crystal, space group, system, theory, remark, result
Sr3ZrTiRuO9, P3m1, "La substituting for Sr (site 2 of 3), 16.7% La", GGA-PBEsol, -, density of states within about 0.4 eV of the Fermi energy 0.221 states/eV per atom; DOS spin polarization near E_F -60.65 %; total magnetic moment per cell 3 μ_B; maximum site-projected spin moment 0.826 μ_B
Au, Fm-3m, "neutral O interstitial, 27-atom cell", rVV10, doubtful, density of states within about 0.4 eV of the Fermi energy 0.249 states/eV per atom
Li4AgCuBi2, R3m, "Sn_Bi defect (next to 3 Ag, 1 Cu and 10 Li), doped with 25% tin", SCAN, -, density of states within about 0.4 eV of the Fermi energy 0.120 states/eV per atom
Zr2VN3, P-3m1, -, GGA-PBEsol, doubtful, density of states within about 0.4 eV of the Fermi energy 0.534 states/eV per atom
fluorite-type Al2Cu, -, -, SCAN, -, density of states within about 0.4 eV of the Fermi energy 0.260 states/eV per atom
Pd3Ag2CuSn2, Pmm2, "As_Sn defect (site 1 of 2), doped with 12.5% arsenic", GGA-PBEsol, -, density of states within about 0.4 eV of the Fermi energy 0.395 states/eV per atom
LiMg2Pt, R-3m, "neutral Mg_Li defect, biaxial ε_∥ = +2% on (111), 32 atoms/cell", GGA-PBE, -, density of states within about 0.4 eV of the Fermi energy 0.359 states/eV per atom
dhcp Pd, P63/mmc, "neutral Pd vacancy (site 2 of 2), 36-atom cell", r²SCAN, -, density of states within about 0.4 eV of the Fermi energy 1.739 states/eV per atom
In3GaAsN3, Pm, -, GGA-PBEsol, -, density of states within about 0.4 eV of the Fermi energy 0.099 states/eV per atom; mixing energy relative to In3GaN4 and In3GaAs4 in the Pm structure 190.6 meV per atom
AgPdAl2, Fm-3m, -, r²SCAN, -, density of states within about 0.4 eV of the Fermi energy 0.194 states/eV per atom
tetragonal YC2, -, "Sc_Y defect, 1 in every 8 substituted", GGA-PBEsol, -, density of states within about 0.4 eV of the Fermi energy 0.264 states/eV per atom
CuAl7, P2/m, "Sn_Al defect (site 2 of 5), 1 in every 28 substituted", GGA-PBEsol, -, density of states within about 0.4 eV of the Fermi energy 0.397 states/eV per atom
FePd, R-3m, "Ag substituting for Pd, 25% Ag", r2SCAN+rVV10, -, density of states within about 0.4 eV of the Fermi energy 0.772 states/eV per atom; DOS spin polarization near E_F -66.12 %; total magnetic moment per cell 13.1 μ_B; maximum site-projected spin moment 3.166 μ_B
fcc Ag, -, -, GGA-PBE, "doubtful: the k-mesh, or the interpolation on it, may be too coarse", density of states within about 0.4 eV of the Fermi energy 0.302 states/eV per atom
HfTa2C3, C2/m, "O_C defect (site 1 of 2), 1 in every 15 substituted", r²SCAN, -, density of states within about 0.4 eV of the Fermi energy 0.258 states/eV per atom
IrCu5Al6, Pmmm, "neutral V_Cu defect (next to 8 Al, 5 Cu and 1 Ir), calculated in a cell of 24 atoms", LDA, -, density of states within about 0.4 eV of the Fermi energy 0.250 states/eV per atom
BaRh2, Fd-3m, -, GGA-PBEsol, -, density of states within about 0.4 eV of the Fermi energy 1.471 states/eV per atom
Hf2Zr3N5, C2/m, "C substituting for N (site 1 of 3), 20% C", GGA-PBE, -, density of states within about 0.4 eV of the Fermi energy 0.285 states/eV per atom
hexagonal Ta5Si3, -, "neutral V_Si defect, calculated in a cell of 32 atoms", GGA-PBE, -, density of states within about 0.4 eV of the Fermi energy 0.631 states/eV per atom
L12 PtNi3, Pm-3m, "neutral B interstitial, 32-atom cell", r²SCAN, -, density of states within about 0.4 eV of the Fermi energy 1.112 states/eV per atom; DOS spin polarization near E_F -68.55 %; total magnetic moment per cell 21.46 μ_B; maximum site-projected spin moment 0.947 μ_B
Pt2SSe2Te, Pm, -, LDA, -, density of states within about 0.4 eV of the Fermi energy 0.307 states/eV per atom
Ge2PbC3, P3m1, "neutral Cu_i defect, calculated in a cell of 24 atoms", GGA-PBEsol, -, density of states within about 0.4 eV of the Fermi energy 0.223 states/eV per atom
Cu2Al5, P-1, "Sn_Al defect (next to 8 Al and 4 Cu), 1 in every 25 substituted", LDA, -, density of states within about 0.4 eV of the Fermi energy 0.328 states/eV per atom
WMoPt2, Pmm2, "Au_Pt defect (site 1 of 2), doped with 25% gold", rev-vdW-DF2, -, density of states within about 0.4 eV of the Fermi energy 0.668 states/eV per atom
CdSn5O6, Pm, "N substituting for O (site 3 of 6), 16.7% N", LDA, -, density of states within about 0.4 eV of the Fermi energy 0.178 states/eV per atom
ThFe2, Fd-3m, -, LDA, -, density of states within about 0.4 eV of the Fermi energy 1.420 states/eV per atom; DOS spin polarization near E_F -48.46 %; maximum site-projected spin moment 1.732 μ_B
Ga4Sb3P, P-43m, -, LDA, -, density of states within about 0.4 eV of the Fermi energy 0.036 states/eV per atom
hcp Sc, P6_3/mmc, -, LDA, -, density of states within about 0.4 eV of the Fermi energy 1.796 states/eV per atom
TiTa2NbAl12, Pmmm, "Zr substituting for Ta, 1 in 4", GGA-PBEsol, -, density of states within about 0.4 eV of the Fermi energy 0.279 states/eV per atom
hexagonal HfB2, -, -, RPBE, -, density of states within about 0.4 eV of the Fermi energy 0.093 states/eV per atom
HfTiSi4, F222, "neutral Si vacancy (14-fold site), 36-atom cell", r²SCAN, -, density of states within about 0.4 eV of the Fermi energy 0.380 states/eV per atom
Cu2Al3, P-3m1, "Sn_Al defect (11-fold site), doped with 5.56% tin", RPBE, -, density of states within about 0.4 eV of the Fermi energy 0.316 states/eV per atom